Computed values

| Compound | Symmetry | System | Functional | Remark | Result | lab value |
|---|---|---|---|---|---|---|
| delta-GaSe | P6_3mc | - | PBE+D3(BJ) | without LO-TO splitting | highest Γ-point phonon frequency 303 1/cm | GaSe (ε, P-6m2): highest zone-centre phonon 308 cm⁻¹ (298 K, A1' mode, Raman) |
| GdPrNi12P7 | P-6 | - | PBE+U | - | mean atomic volume 12.7 A^3/atom | - |
| MoSTe | R3m | -0.8% (0001) biaxial strain | HSE06@PBE | - | calculated VBM–CBM gap 0.91 eV | - |
| Hf3Si3N8 | P-6 | - | r2SCAN meta-GGA | - | mean atomic volume 13.4 A^3/atom | - |